First-principles data

BaIn₂BiSb (space group P2/m) by r2SCAN+rVV10 -> volume 36.0 Å³ per atom
CuAu₂TiSe₄ (space group R3̄m) by r2SCAN+rVV10 -> formation energy -0.34 eV per atom
Sc3Co8Ni12P6 (space group Fm-3m) by r2SCAN meta-GGA -> formation energy -0.54 eV per atom
CsRb₄GeO₃(NH)(NH₂) (space group P1̄) by B3LYP -> calculated least direct gap 3.23 eV, density 3.66 g/cm³
ordered InTe₀.₅S₂.₅ (space group P1̄) by HSE06+D3 -> calculated least direct gap 2.35 eV, density 4.62 g/cm³
Mo3Al2C (space group P4132), (211) surface by r2SCAN meta-GGA -> work function 4.08 eV
CrNbO₅ (space group P2₁/c) by r2SCAN+U+rVV10 (remark: the magnetic order is undecided) -> largest atomic moment 0.81 μB, lead of parallel spins over the best other order 0.2 meV per magnetic atom
V₂Ru₃Si (space group P3̄m1), double counting: fixed, bands: pbesol, kelvin: 600 by PBEsol+DMFT at 600 K with a fixed double counting, paramagnetic -> paramagnet's gap by DMFT 0.0 eV, mass enhancement by DMFT 1.31, electronic heat capacity coefficient γ by DMFT, per formula unit 15.9 mJ/(mol K²), paramagnet's largest lasting local moment along one axis by DMFT 0.34 μB, largest instantaneous local moment along one axis by DMFT 1.86 μB
PtVSbS₆ (space group P1̄) by r2SCAN+rVV10 -> energy above competing phases 22 meV/atom
BeAl₂SiN₄ (space group Pc) by HSE06 hybrid DFT -> calculated least direct gap 6.55 eV, density 3.28 g/cm³, energy above competing phases 19 meV/atom
Bi2MnSnS6 (space group P21/c) by r2SCAN+rVV10 -> calculated band gap 0.44 eV
NiTiB₆N₆F₆ (space group P312) by r2SCAN+rVV10 -> volume 10.2 Å³ per atom